Calculations on a Zn atom (neighbours O at 1.89, 1.97 and 2.02 Å; H at 1.65 Å; nearest metal Ga at 3.16 Å; 1.65 Å from the defect) at interstitial H (charge -1; as H on metal; nearest metals Zn at 1.7 Å, In at 1.9 Å, Ga at 3.1 Å, Ga at 3.4 Å and Zn at 3.4 Å) in low-density amorphous InGaZnO4 (5.53 g/cm³) with HSE06 on r2SCAN geometries (remark: such values missed their lab check; a learned potential made the glass; usually not the lowest form at this charge) yield a ⁶⁷Zn NMR quadrupolar coupling parameter C_Q of 15.0 MHz and an asymmetry parameter of the nuclear quadrupole interaction of 0.73.